{"compound": "cubic tantalum", "space_group": "Im-3m", "system": "B_i diffusion, B in 4-fold Ta coordination at the rate-determining saddle point for three-dimensional diffusion", "method": "DFT-r2SCAN", "shortest boron-tantalum distance [Å]": 2.13, "distance from B to the nearest ideal Ta lattice site [Å]": 1.85, "jump length of B [Å]": 1.65}